Computed values

Q: What does DD-PBE0 on HSE06 geometries give for the (Ge_{Si} + Vac_{O}) complex in α-quartz SiO2 (charge +1, spin 1/2, about C1 symmetry, nucleus: O with 1 Si at 1.61 Å and 1 Ge at 1.75 Å, 1.75 Å from the atom with the most spin, the 3rd highest in isotropic coupling's size of 3 such) (remark: this charge is never the stable one)?
A: The ¹⁷O isotropic hyperfine coupling constant is -44.6 MHz, the ¹⁷O anisotropic HFCC A_aniso (A∥ = A_iso + 2A_aniso) is -20.9 MHz, the electric quadrupole interaction constant eQV_zz/h of O-17 is -6.15 MHz and the Voronoi spin population of the atom is 0.114 electrons.